Ba2SrY2Cu2PtO10 (C2/m) was studied in r²SCAN and HSE06, where its static dielectric constant κ equals 15.
Within r²SCAN and r²SCAN+rVV10, ordered Mg0.5Cd0.5Te (R3m, no. 160) is found to have a static dielectric constant κ of 9.